Formula  Space group  Functional  Formation energy [eV/atom]
MgZrIrIn  F-43m  LAK  -0.60
CdFe2SiP  I4mm  r²SCAN+rVV10  -0.04